Mn5Ru3 (Pmmm) / DFT-r2SCAN / density of states at the Fermi level 0.61 per eV per atom
Ca2Au5Ge3 (Ibam) / DFT-r2SCAN / density of states at the Fermi level 0.34 per eV per atom